| Compound | Symmetry | System | Functional | Result |
|---|---|---|---|---|
| WMoCSi | P3m1, No. 156 | - | r2SCAN+rVV10 | near-Fermi-level density of states (DOS, window half-width ≈ 0.4 eV) 0.393 states/eV per atom |
| Ru2NiPtGeSi3 | Pm, No. 6 | 2 + 2 superlattice | DFT (PBE) | average volume per atom 14.1 Å3/atom |